Relaxed structures from a DFT study of the etch step *Ga + *NH2 + HF(g) + HF(g) → *Ga-F + HF(g) + NH3(g) (HF turning NH2 into NH3, with a second HF as the proton's relay) on GaN(10-10), with one NH2 on each top Ga and one H on each top N

They can include metastable forms, forms that only their symmetry keeps from distorting, and reference structures, such as a clean host or a free molecule. Many lattices were held, and may come from another functional. Learned potentials proposed many of the starting structures, and made any amorphous part.

A slab (2 F, 48 Ga, 38 H and 60 N atoms), relaxed in r2SCAN+rVV10 with the first 72 atoms held:
148
Lattice="10.8451 0 0 -4.9375 9.0948 0 0 0 30" pbc="T T F"
H 2.153 0.94 6
H 4.947 2.454 6.001
H 7.739 3.969 6
H -0.313 5.485 6.001
H 2.476 7.003 6
H 5.271 8.517 6.001
H 4.32 0.944 6.148
H 7.113 2.458 6.148
H -0.94 3.975 6.149
H 1.854 5.49 6.149
H 4.644 7.007 6.148
H -3.407 8.523 6.148
N 1.445 0.383 6.471
N 4.237 1.899 6.471
N 7.03 3.414 6.471
N -1.023 4.93 6.472
N 1.769 6.446 6.472
N 4.561 7.962 6.471
H 8.385 1.216 7.479
H 0.332 2.733 7.479
H 3.125 4.248 7.479
H 5.918 5.764 7.479
H -2.135 7.279 7.479
H 0.656 8.796 7.479
Ga 1.394 0.711 8.309
Ga 4.186 2.227 8.309
Ga 6.979 3.743 8.309
Ga -1.074 5.258 8.309
Ga 1.718 6.775 8.31
Ga 4.51 8.29 8.309
N 8.537 0.934 8.448
N 0.484 2.45 8.448
N 3.276 3.966 8.448
N 6.068 5.481 8.448
N -1.985 6.997 8.448
N 0.807 8.513 8.448
Ga 6.809 0.778 9.312
N 3.084 0.95 9.274
Ga -1.244 2.294 9.312
N 5.876 2.466 9.274
Ga 1.548 3.81 9.312
N 8.668 3.982 9.274
Ga 4.341 5.326 9.312
N 0.615 5.498 9.275
Ga -3.712 6.841 9.312
N 3.407 7.013 9.274
Ga -0.92 8.357 9.312
N 6.199 8.529 9.274
N 7.122 0.198 11.127
Ga 2.79 1.514 11.105
N -0.93 1.714 11.127
Ga 5.582 3.03 11.106
N 1.862 3.23 11.127
Ga 8.374 4.546 11.106
N 4.654 4.745 11.127
Ga 0.321 6.062 11.106
N -3.399 6.261 11.127
Ga 3.113 7.577 11.106
N -0.607 7.777 11.128
Ga 5.905 9.093 11.105
Ga 5.421 0.001 12.048
N 1.697 0.198 12.031
Ga 8.213 1.517 12.047
N 4.489 1.714 12.031
Ga 0.16 3.033 12.048
N 7.282 3.229 12.032
Ga 2.952 4.549 12.048
N -0.771 4.745 12.031
Ga 5.745 6.064 12.048
N 2.021 6.261 12.031
Ga -2.309 7.58 12.048
N 4.813 7.777 12.031
Ga 1.397 0.757 13.864
N 8.513 0.954 13.878
Ga 4.19 2.277 13.868
N 0.465 2.471 13.877
Ga 6.978 3.788 13.868
N 3.26 3.989 13.881
Ga -1.073 5.304 13.867
N 6.048 5.502 13.882
Ga 1.719 6.824 13.865
N -2.005 7.018 13.885
Ga 4.507 8.335 13.865
N 0.787 8.534 13.881
Ga 6.814 0.761 14.809
N 3.1 0.951 14.786
Ga 9.605 2.278 14.797
N 5.887 2.476 14.798
Ga 1.557 3.791 14.801
N -2.169 3.994 14.793
Ga 4.35 5.303 14.814
N 0.629 5.507 14.789
Ga 7.139 6.813 14.806
N 3.418 7.017 14.792
Ga -0.908 8.333 14.805
N 6.214 8.528 14.782
Ga 10.818 0.026 16.591
N 7.098 0.19 16.634
Ga 2.791 1.553 16.6
N 9.899 1.712 16.615
Ga 5.578 3.047 16.631
N 1.86 3.237 16.626
Ga -2.467 4.552 16.627
N 4.659 4.752 16.65
Ga 0.326 6.057 16.618
Ga 3.093 7.597 16.611
N 7.44 6.257 16.658
N -0.613 7.761 16.655
N 1.699 0.2 17.469
N 4.509 1.679 17.495
N 7.302 3.199 17.492
N -0.745 4.712 17.479
N 2.046 6.227 17.505
Ga -2.319 7.593 17.526
N 4.815 7.772 17.478
Ga 8.224 1.466 17.598
Ga 0.171 2.982 17.589
Ga 2.974 4.496 17.615
Ga 5.737 6.058 17.609
Ga 0.489 9.061 17.62
H 1.521 0.586 18.406
H 4.289 2.1 18.414
H 4.646 8.163 18.414
H 7.226 3.475 18.476
H -0.837 4.965 18.478
H 1.878 6.583 18.452
N 8.555 0.826 19.335
N 0.503 2.344 19.332
N 3.358 3.737 19.288
N 0.821 8.427 19.368
N 6.061 5.904 19.466
N -2.319 7.246 19.472
H 7.825 0.167 19.607
H -0.22 1.667 19.578
H 2.55 3.282 19.709
H -3.29 6.864 19.664
H 0.293 7.614 19.669
H 6.419 5.028 19.838
H -1.651 6.52 19.819
H 8.53 1.585 20.014
H 0.397 3.098 20.01
H 3.779 4.349 19.977
H 5.273 6.186 20.039
H -2.172 8.099 20.003
H 5.677 0.024 20.105
F 8.199 3.851 20.196
F -0.776 5.217 20.203
H -1.786 4.444 20.262

A slab (2 F, 48 Ga, 38 H and 60 N atoms), relaxed in r2SCAN+rVV10 with the first 72 atoms held:
148
Lattice="10.8451 0 0 -4.9375 9.0948 0 0 0 30" pbc="T T F"
H 2.153 0.94 6
H 4.947 2.454 6.001
H 7.739 3.969 6
H -0.313 5.485 6.001
H 2.476 7.003 6
H 5.271 8.517 6.001
H 4.32 0.944 6.148
H 7.113 2.458 6.148
H -0.94 3.975 6.149
H 1.854 5.49 6.149
H 4.644 7.007 6.148
H -3.407 8.523 6.148
N 1.445 0.383 6.471
N 4.237 1.899 6.471
N 7.03 3.414 6.471
N -1.023 4.93 6.472
N 1.769 6.446 6.472
N 4.561 7.962 6.471
H 8.385 1.216 7.479
H 0.332 2.733 7.479
H 3.125 4.248 7.479
H 5.918 5.764 7.479
H -2.135 7.279 7.479
H 0.656 8.796 7.479
Ga 1.394 0.711 8.309
Ga 4.186 2.227 8.309
Ga 6.979 3.743 8.309
Ga -1.074 5.258 8.309
Ga 1.718 6.775 8.31
Ga 4.51 8.29 8.309
N 8.537 0.934 8.448
N 0.484 2.45 8.448
N 3.276 3.966 8.448
N 6.068 5.481 8.448
N -1.985 6.997 8.448
N 0.807 8.513 8.448
Ga 6.809 0.778 9.312
N 3.084 0.95 9.274
Ga -1.244 2.294 9.312
N 5.876 2.466 9.274
Ga 1.548 3.81 9.312
N 8.668 3.982 9.274
Ga 4.341 5.326 9.312
N 0.615 5.498 9.275
Ga -3.712 6.841 9.312
N 3.407 7.013 9.274
Ga -0.92 8.357 9.312
N 6.199 8.529 9.274
N 7.122 0.198 11.127
Ga 2.79 1.514 11.105
N -0.93 1.714 11.127
Ga 5.582 3.03 11.106
N 1.862 3.23 11.127
Ga 8.374 4.546 11.106
N 4.654 4.745 11.127
Ga 0.321 6.062 11.106
N -3.399 6.261 11.127
Ga 3.113 7.577 11.106
N -0.607 7.777 11.128
Ga 5.905 9.093 11.105
Ga 5.421 0.001 12.048
N 1.697 0.198 12.031
Ga 8.213 1.517 12.047
N 4.489 1.714 12.031
Ga 0.16 3.033 12.048
N 7.282 3.229 12.032
Ga 2.952 4.549 12.048
N -0.771 4.745 12.031
Ga 5.745 6.064 12.048
N 2.021 6.261 12.031
Ga -2.309 7.58 12.048
N 4.813 7.777 12.031
Ga 1.399 0.757 13.859
N 8.507 0.955 13.876
Ga 4.191 2.277 13.865
N 0.467 2.474 13.878
Ga 6.974 3.796 13.864
N 3.266 3.993 13.882
Ga -1.073 5.307 13.867
N 6.052 5.511 13.888
Ga 1.716 6.827 13.862
N -2.001 7.019 13.891
Ga 4.499 8.335 13.856
N 0.774 8.533 13.896
N 6.207 8.524 14.746
Ga 6.807 0.763 14.809
N 3.109 0.943 14.771
Ga 9.598 2.285 14.786
N 5.887 2.482 14.796
Ga 1.562 3.796 14.799
N 8.668 3.997 14.784
Ga 4.355 5.312 14.819
N 0.631 5.513 14.787
Ga -3.697 6.823 14.825
N 3.411 7.019 14.789
Ga -0.917 8.319 14.849
Ga 10.808 0.014 16.54
N 7.092 0.203 16.639
Ga 2.806 1.528 16.579
N 9.893 1.702 16.598
Ga 5.58 3.055 16.621
N 1.893 3.224 16.616
Ga -2.461 4.581 16.616
Ga 0.324 6.061 16.618
Ga 3.08 7.607 16.604
N 4.676 4.767 16.663
N -3.389 6.289 16.681
N -0.639 7.75 16.736
N 1.672 0.194 17.4
N -0.692 4.637 17.401
N 4.797 7.786 17.444
N 4.514 1.684 17.493
Ga 0.207 2.939 17.548
N 7.31 3.219 17.498
N 2.047 6.227 17.505
Ga 8.229 1.477 17.588
Ga 2.985 4.499 17.602
Ga 5.756 6.096 17.618
Ga 0.492 9.065 17.645
Ga -2.326 7.574 17.736
H 1.447 0.632 18.299
H -0.917 4.946 18.346
H 4.283 2.109 18.407
H 4.661 8.165 18.389
H 7.144 3.526 18.459
H 1.889 6.574 18.456
F -2.086 5.966 19.09
N 8.569 0.866 19.341
N 0.521 2.282 19.305
N 3.367 3.762 19.296
N 0.896 8.527 19.408
N 6.025 6.131 19.489
H 7.834 0.209 19.611
H -0.231 1.635 19.553
H 2.562 3.325 19.734
H 0.448 7.688 19.765
N -2.432 8.268 19.781
H 2.38 0.171 19.94
H 6.641 5.435 19.895
H 8.568 1.599 20.046
H 0.499 3.012 20.014
H 3.794 4.387 19.97
H 5.168 6.149 20.033
H -3.297 7.776 20.045
H 5.698 0.152 20.11
H -1.131 5.983 20.096
H -1.687 7.929 20.384
F -0.402 6.089 20.752

A slab (2 F, 48 Ga, 38 H and 60 N atoms), relaxed in r2SCAN+rVV10 with the first 72 atoms held:
148
Lattice="10.8451 0 0 -4.9375 9.0948 0 0 0 30" pbc="T T F"
H 2.153 0.94 6
H 4.947 2.454 6.001
H 7.739 3.969 6
H -0.313 5.485 6.001
H 2.476 7.003 6
H 5.271 8.517 6.001
H 4.32 0.944 6.148
H 7.113 2.458 6.148
H -0.94 3.975 6.149
H 1.854 5.49 6.149
H 4.644 7.007 6.148
H -3.407 8.523 6.148
N 1.445 0.383 6.471
N 4.237 1.899 6.471
N 7.03 3.414 6.471
N -1.023 4.93 6.472
N 1.769 6.446 6.472
N 4.561 7.962 6.471
H 8.385 1.216 7.479
H 0.332 2.733 7.479
H 3.125 4.248 7.479
H 5.918 5.764 7.479
H -2.135 7.279 7.479
H 0.656 8.796 7.479
Ga 1.394 0.711 8.309
Ga 4.186 2.227 8.309
Ga 6.979 3.743 8.309
Ga -1.074 5.258 8.309
Ga 1.718 6.775 8.31
Ga 4.51 8.29 8.309
N 8.537 0.934 8.448
N 0.484 2.45 8.448
N 3.276 3.966 8.448
N 6.068 5.481 8.448
N -1.985 6.997 8.448
N 0.807 8.513 8.448
Ga 6.809 0.778 9.312
N 3.084 0.95 9.274
Ga -1.244 2.294 9.312
N 5.876 2.466 9.274
Ga 1.548 3.81 9.312
N 8.668 3.982 9.274
Ga 4.341 5.326 9.312
N 0.615 5.498 9.275
Ga -3.712 6.841 9.312
N 3.407 7.013 9.274
Ga -0.92 8.357 9.312
N 6.199 8.529 9.274
N 7.122 0.198 11.127
Ga 2.79 1.514 11.105
N -0.93 1.714 11.127
Ga 5.582 3.03 11.106
N 1.862 3.23 11.127
Ga 8.374 4.546 11.106
N 4.654 4.745 11.127
Ga 0.321 6.062 11.106
N -3.399 6.261 11.127
Ga 3.113 7.577 11.106
N -0.607 7.777 11.128
Ga 5.905 9.093 11.105
Ga 5.421 0.001 12.048
N 1.697 0.198 12.031
Ga 8.213 1.517 12.047
N 4.489 1.714 12.031
Ga 0.16 3.033 12.048
N 7.282 3.229 12.032
Ga 2.952 4.549 12.048
N -0.771 4.745 12.031
Ga 5.745 6.064 12.048
N 2.021 6.261 12.031
Ga -2.309 7.58 12.048
N 4.813 7.777 12.031
Ga 1.397 0.759 13.869
N 8.518 0.956 13.882
Ga 4.184 2.274 13.872
N 0.466 2.471 13.881
Ga 6.979 3.784 13.866
N 3.256 3.986 13.88
Ga -1.071 5.302 13.866
N 6.046 5.497 13.875
Ga 1.719 6.821 13.866
N -2.003 7.018 13.879
Ga 4.508 8.338 13.866
N 0.792 8.536 13.877
Ga 6.819 0.757 14.812
N 3.092 0.956 14.811
Ga -1.231 2.268 14.811
N 5.887 2.47 14.792
Ga 1.561 3.782 14.813
N -2.163 3.983 14.788
Ga 4.347 5.304 14.81
N 0.63 5.499 14.789
Ga 7.13 6.819 14.783
N 3.418 7.018 14.788
Ga -0.905 8.342 14.79
N -4.634 8.536 14.791
Ga 10.831 0.012 16.62
N 7.111 0.193 16.639
Ga 2.782 1.543 16.647
N -0.93 1.714 16.646
Ga 5.572 3.049 16.615
N 1.852 3.233 16.647
Ga 8.366 4.555 16.604
N 4.651 4.747 16.636
Ga 0.334 6.072 16.609
N 7.435 6.248 16.615
Ga 3.107 7.593 16.613
N -0.593 7.773 16.624
Ga -2.306 7.565 17.447
N 1.717 0.161 17.507
N 4.512 1.694 17.507
N 7.307 3.195 17.485
N -0.763 4.737 17.487
N 2.043 6.235 17.498
N 4.83 7.741 17.478
Ga 8.229 1.462 17.61
Ga 0.165 3.01 17.618
Ga 2.974 4.508 17.624
Ga 5.758 6.022 17.606
Ga 0.494 9.066 17.619
H 4.324 2.087 18.442
H 7.111 3.544 18.428
H -0.95 5.078 18.433
H 1.866 6.611 18.438
H 4.655 8.105 18.422
H 1.498 0.309 18.506
F -2 6.918 19.165
N 8.508 0.799 19.346
N 3.365 3.866 19.346
N 0.5 2.66 19.424
N 6.071 5.582 19.399
N 0.784 8.395 19.355
H 0.061 7.724 19.602
H 7.726 0.232 19.669
H 0.388 1.693 19.709
H 2.525 3.389 19.689
H 7.037 5.614 19.704
H 5.622 4.746 19.754
H 8.691 1.511 20.046
H 3.564 4.606 20.014
H 5.656 0.006 20.085
H -0.01 3.238 20.084
H 6.272 7.633 20.201
N -4.464 8.648 20.268
H 5.435 9.011 20.382
H -1.914 7.638 20.566
H -3.939 8.824 21.12
F -1.774 8.031 21.417

A slab (2 F, 48 Ga, 38 H and 60 N atoms), relaxed in r2SCAN+rVV10 with the first 72 atoms held:
148
Lattice="10.8451 0 0 -4.9375 9.0948 0 0 0 30" pbc="T T F"
H 2.153 0.94 6
H 4.947 2.454 6.001
H 7.739 3.969 6
H -0.313 5.485 6.001
H 2.476 7.003 6
H 5.271 8.517 6.001
H 4.32 0.944 6.148
H 7.113 2.458 6.148
H -0.94 3.975 6.149
H 1.854 5.49 6.149
H 4.644 7.007 6.148
H -3.407 8.523 6.148
N 1.445 0.383 6.471
N 4.237 1.899 6.471
N 7.03 3.414 6.471
N -1.023 4.93 6.472
N 1.769 6.446 6.472
N 4.561 7.962 6.471
H 8.385 1.216 7.479
H 0.332 2.733 7.479
H 3.125 4.248 7.479
H 5.918 5.764 7.479
H -2.135 7.279 7.479
H 0.656 8.796 7.479
Ga 1.394 0.711 8.309
Ga 4.186 2.227 8.309
Ga 6.979 3.743 8.309
Ga -1.074 5.258 8.309
Ga 1.718 6.775 8.31
Ga 4.51 8.29 8.309
N 8.537 0.934 8.448
N 0.484 2.45 8.448
N 3.276 3.966 8.448
N 6.068 5.481 8.448
N -1.985 6.997 8.448
N 0.807 8.513 8.448
Ga 6.809 0.778 9.312
N 3.084 0.95 9.274
Ga -1.244 2.294 9.312
N 5.876 2.466 9.274
Ga 1.548 3.81 9.312
N 8.668 3.982 9.274
Ga 4.341 5.326 9.312
N 0.615 5.498 9.275
Ga -3.712 6.841 9.312
N 3.407 7.013 9.274
Ga -0.92 8.357 9.312
N 6.199 8.529 9.274
N 7.122 0.198 11.127
Ga 2.79 1.514 11.105
N -0.93 1.714 11.127
Ga 5.582 3.03 11.106
N 1.862 3.23 11.127
Ga 8.374 4.546 11.106
N 4.654 4.745 11.127
Ga 0.321 6.062 11.106
N -3.399 6.261 11.127
Ga 3.113 7.577 11.106
N -0.607 7.777 11.128
Ga 5.905 9.093 11.105
Ga 5.421 0.001 12.048
N 1.697 0.198 12.031
Ga 8.213 1.517 12.047
N 4.489 1.714 12.031
Ga 0.16 3.033 12.048
N 7.282 3.229 12.032
Ga 2.952 4.549 12.048
N -0.771 4.745 12.031
Ga 5.745 6.064 12.048
N 2.021 6.261 12.031
Ga -2.309 7.58 12.048
N 4.813 7.777 12.031
Ga 1.395 0.758 13.869
N 8.517 0.955 13.881
Ga 4.184 2.276 13.87
N 0.463 2.469 13.88
Ga 6.979 3.784 13.865
N 3.255 3.987 13.88
Ga -1.072 5.303 13.865
N 6.045 5.498 13.878
Ga 1.722 6.823 13.867
N -2.005 7.019 13.881
Ga 4.508 8.337 13.868
N 0.794 8.537 13.877
Ga 6.82 0.758 14.813
N 3.092 0.957 14.804
Ga 9.611 2.269 14.811
N 5.886 2.47 14.789
Ga 1.557 3.784 14.806
N -2.163 3.985 14.783
Ga 4.346 5.303 14.813
N 0.63 5.502 14.787
Ga 7.129 6.818 14.791
N 3.42 7.02 14.796
Ga -0.905 8.343 14.788
N 6.21 8.535 14.795
Ga 10.832 0.011 16.623
N 7.118 0.194 16.643
Ga 2.782 1.543 16.634
N 9.91 1.707 16.646
Ga 5.58 3.053 16.613
N 1.847 3.231 16.64
Ga 8.36 4.554 16.603
N 4.642 4.745 16.639
Ga 0.327 6.079 16.605
N 7.43 6.251 16.627
Ga 3.11 7.594 16.622
N -0.595 7.781 16.621
N 1.721 0.163 17.502
N 4.51 1.698 17.499
N 7.307 3.198 17.482
N -0.762 4.739 17.472
N 2.039 6.238 17.502
Ga -2.306 7.565 17.46
N 4.834 7.741 17.503
Ga 8.22 1.483 17.614
Ga 0.16 3.01 17.6
Ga 2.961 4.507 17.613
Ga 5.755 6.013 17.627
Ga 0.496 9.07 17.611
H 4.332 2.077 18.438
H 7.091 3.627 18.4
H -0.955 5.067 18.421
H 1.848 6.613 18.44
H 1.512 0.369 18.488
H 4.691 8.105 18.451
F -1.871 6.938 19.153
N 3.261 3.836 19.349
N 6.142 5.219 19.276
N 8.515 0.856 19.379
N 0.416 2.527 19.402
N 0.78 8.421 19.361
H 7.83 0.135 19.607
H 2.494 3.214 19.612
H -0.293 1.847 19.667
H 5.362 4.698 19.669
H -0.017 7.857 19.652
H 5.78 0.073 20.049
H 0.301 3.316 20.034
H 6.559 5.782 20.007
H 8.387 1.586 20.077
H 3.304 4.549 20.072
N -4.357 8.682 20.38
H 5.492 8.897 20.4
H -2.369 6.647 20.56
H 1.047 0.406 20.759
H -4.178 7.918 21.026
F -2.698 6.424 21.428

A slab (1 F, 48 Ga, 34 H and 59 N atoms), relaxed in r2SCAN+rVV10 with the first 72 atoms held:
142
Lattice="10.8451 0 0 -4.9375 9.0948 0 0 0 30" pbc="T T F"
H 2.153 0.94 6
H 4.947 2.454 6.001
H 7.739 3.969 6
H -0.313 5.485 6.001
H 2.476 7.003 6
H 5.271 8.517 6.001
H 4.32 0.944 6.148
H 7.113 2.458 6.148
H -0.94 3.975 6.149
H 1.854 5.49 6.149
H 4.644 7.007 6.148
H -3.407 8.523 6.148
N 1.445 0.383 6.471
N 4.237 1.899 6.471
N 7.03 3.414 6.471
N -1.023 4.93 6.472
N 1.769 6.446 6.472
N 4.561 7.962 6.471
H 8.385 1.216 7.479
H 0.332 2.733 7.479
H 3.125 4.248 7.479
H 5.918 5.764 7.479
H -2.135 7.279 7.479
H 0.656 8.796 7.479
Ga 1.394 0.711 8.309
Ga 4.186 2.227 8.309
Ga 6.979 3.743 8.309
Ga -1.074 5.258 8.309
Ga 1.718 6.775 8.31
Ga 4.51 8.29 8.309
N 8.537 0.934 8.448
N 0.484 2.45 8.448
N 3.276 3.966 8.448
N 6.068 5.481 8.448
N -1.985 6.997 8.448
N 0.807 8.513 8.448
Ga 6.809 0.778 9.312
N 3.084 0.95 9.274
Ga -1.244 2.294 9.312
N 5.876 2.466 9.274
Ga 1.548 3.81 9.312
N 8.668 3.982 9.274
Ga 4.341 5.326 9.312
N 0.615 5.498 9.275
Ga -3.712 6.841 9.312
N 3.407 7.013 9.274
Ga -0.92 8.357 9.312
N 6.199 8.529 9.274
N 7.122 0.198 11.127
Ga 2.79 1.514 11.105
N -0.93 1.714 11.127
Ga 5.582 3.03 11.106
N 1.862 3.23 11.127
Ga 8.374 4.546 11.106
N 4.654 4.745 11.127
Ga 0.321 6.062 11.106
N -3.399 6.261 11.127
Ga 3.113 7.577 11.106
N -0.607 7.777 11.128
Ga 5.905 9.093 11.105
Ga 5.421 0.001 12.048
N 1.697 0.198 12.031
Ga 8.213 1.517 12.047
N 4.489 1.714 12.031
Ga 0.16 3.033 12.048
N 7.282 3.229 12.032
Ga 2.952 4.549 12.048
N -0.771 4.745 12.031
Ga 5.745 6.064 12.048
N 2.021 6.261 12.031
Ga -2.309 7.58 12.048
N 4.813 7.777 12.031
Ga 1.395 0.76 13.867
N 8.515 0.956 13.881
Ga 4.187 2.278 13.868
N 0.464 2.472 13.88
Ga 6.979 3.787 13.867
N 3.256 3.99 13.882
Ga -1.072 5.305 13.866
N 6.044 5.5 13.878
Ga 1.72 6.824 13.868
N -2.005 7.019 13.878
Ga 4.508 8.339 13.867
N 0.791 8.537 13.878
Ga 6.817 0.759 14.813
N 3.094 0.957 14.795
Ga 9.608 2.272 14.807
N 5.885 2.473 14.792
Ga 1.556 3.789 14.806
N -2.162 3.988 14.788
Ga 4.346 5.306 14.814
N 0.627 5.504 14.792
Ga 7.132 6.821 14.789
N 3.419 7.022 14.797
Ga -0.907 8.34 14.791
N -4.636 8.538 14.795
Ga 10.825 0.017 16.619
N 7.111 0.193 16.643
Ga 2.781 1.546 16.617
N 9.901 1.712 16.638
Ga 5.576 3.056 16.617
N 1.846 3.234 16.64
Ga 8.364 4.559 16.61
N 4.643 4.751 16.645
Ga 0.322 6.076 16.615
N 7.435 6.259 16.619
Ga 3.107 7.596 16.623
N -0.602 7.776 16.623
N 1.713 0.174 17.5
N 4.505 1.695 17.493
N 7.302 3.203 17.486
N -0.76 4.73 17.501
N 2.038 6.239 17.505
Ga -2.306 7.567 17.489
N 4.834 7.746 17.508
Ga 8.213 1.486 17.609
Ga 0.16 2.996 17.606
Ga 2.959 4.511 17.615
Ga 5.765 6.018 17.617
Ga 0.488 9.066 17.61
H 4.327 2.073 18.433
H 7.09 3.627 18.406
H -0.962 5.073 18.444
H 1.837 6.619 18.44
H 4.665 8.118 18.45
H 1.55 0.526 18.451
F -1.999 6.992 19.188
N 0.473 2.326 19.341
N 3.284 3.837 19.344
N 6.252 5.318 19.287
N 8.527 0.828 19.353
N 0.742 8.385 19.352
H 7.844 0.113 19.599
H -0.251 1.655 19.599
H 2.55 3.188 19.624
H -0.088 7.861 19.631
H 6.859 5.922 19.832
H 5.499 4.98 19.875
H 5.785 0.019 20.052
H 8.463 1.538 20.077
H 0.488 3.028 20.074
H 3.352 4.533 20.079

A slab (1 F, 48 Ga, 34 H and 59 N atoms), relaxed in r2SCAN+rVV10 with the first 72 atoms held:
142
Lattice="10.8451 0 0 -4.9375 9.0948 0 0 0 30" pbc="T T F"
H 2.153 0.94 6
H 4.947 2.454 6.001
H 7.739 3.969 6
H -0.313 5.485 6.001
H 2.476 7.003 6
H 5.271 8.517 6.001
H 4.32 0.944 6.148
H 7.113 2.458 6.148
H -0.94 3.975 6.149
H 1.854 5.49 6.149
H 4.644 7.007 6.148
H -3.407 8.523 6.148
N 1.445 0.383 6.471
N 4.237 1.899 6.471
N 7.03 3.414 6.471
N -1.023 4.93 6.472
N 1.769 6.446 6.472
N 4.561 7.962 6.471
H 8.385 1.216 7.479
H 0.332 2.733 7.479
H 3.125 4.248 7.479
H 5.918 5.764 7.479
H -2.135 7.279 7.479
H 0.656 8.796 7.479
Ga 1.394 0.711 8.309
Ga 4.186 2.227 8.309
Ga 6.979 3.743 8.309
Ga -1.074 5.258 8.309
Ga 1.718 6.775 8.31
Ga 4.51 8.29 8.309
N 8.537 0.934 8.448
N 0.484 2.45 8.448
N 3.276 3.966 8.448
N 6.068 5.481 8.448
N -1.985 6.997 8.448
N 0.807 8.513 8.448
Ga 6.809 0.778 9.312
N 3.084 0.95 9.274
Ga -1.244 2.294 9.312
N 5.876 2.466 9.274
Ga 1.548 3.81 9.312
N 8.668 3.982 9.274
Ga 4.341 5.326 9.312
N 0.615 5.498 9.275
Ga -3.712 6.841 9.312
N 3.407 7.013 9.274
Ga -0.92 8.357 9.312
N 6.199 8.529 9.274
N 7.122 0.198 11.127
Ga 2.79 1.514 11.105
N -0.93 1.714 11.127
Ga 5.582 3.03 11.106
N 1.862 3.23 11.127
Ga 8.374 4.546 11.106
N 4.654 4.745 11.127
Ga 0.321 6.062 11.106
N -3.399 6.261 11.127
Ga 3.113 7.577 11.106
N -0.607 7.777 11.128
Ga 5.905 9.093 11.105
Ga 5.421 0.001 12.048
N 1.697 0.198 12.031
Ga 8.213 1.517 12.047
N 4.489 1.714 12.031
Ga 0.16 3.033 12.048
N 7.282 3.229 12.032
Ga 2.952 4.549 12.048
N -0.771 4.745 12.031
Ga 5.745 6.064 12.048
N 2.021 6.261 12.031
Ga -2.309 7.58 12.048
N 4.813 7.777 12.031
Ga 1.395 0.76 13.867
N 8.515 0.956 13.881
Ga 4.186 2.278 13.868
N 0.464 2.471 13.88
Ga 6.98 3.787 13.867
N 3.255 3.99 13.881
Ga -1.072 5.305 13.866
N 6.045 5.499 13.878
Ga 1.72 6.824 13.868
N -2.004 7.019 13.877
Ga 4.508 8.339 13.867
N 0.791 8.537 13.877
Ga 6.817 0.758 14.813
N 3.094 0.957 14.796
Ga 9.609 2.272 14.807
N 5.886 2.472 14.791
Ga 1.555 3.789 14.806
N -2.162 3.988 14.788
Ga 4.347 5.306 14.813
N 0.627 5.504 14.793
Ga 7.133 6.82 14.789
N 3.419 7.022 14.796
Ga -0.907 8.341 14.79
N -4.635 8.537 14.794
Ga 10.827 0.017 16.618
N 7.11 0.193 16.643
Ga 2.78 1.545 16.618
N 9.903 1.713 16.638
Ga 5.578 3.056 16.615
N 1.845 3.234 16.639
Ga 8.364 4.558 16.61
N 4.644 4.752 16.644
Ga 0.322 6.077 16.616
N 7.437 6.258 16.617
Ga 3.107 7.595 16.622
N -0.601 7.778 16.623
N 1.714 0.172 17.501
N 4.504 1.699 17.493
N 7.303 3.202 17.485
N -0.76 4.732 17.502
N 2.039 6.239 17.506
Ga -2.305 7.565 17.49
N 4.834 7.747 17.506
Ga 8.214 1.484 17.609
Ga 0.16 2.998 17.607
Ga 2.961 4.509 17.613
Ga 5.764 6.02 17.614
Ga 0.487 9.069 17.611
H 4.33 2.078 18.433
H 7.086 3.628 18.404
H -0.964 5.076 18.444
H 1.839 6.618 18.441
H 4.664 8.121 18.448
H 1.551 0.521 18.453
F -1.996 6.987 19.187
N 0.476 2.333 19.343
N 3.289 3.843 19.345
N 6.256 5.319 19.281
N 8.531 0.821 19.35
N 0.739 8.391 19.355
H 7.846 0.109 19.599
H -0.242 1.656 19.602
H 2.564 3.179 19.614
H -0.092 7.867 19.632
H 6.881 5.91 19.819
H 5.499 4.993 19.871
H 5.776 0.03 20.052
H 8.477 1.529 20.077
H 0.483 3.038 20.074
H 3.313 4.549 20.075
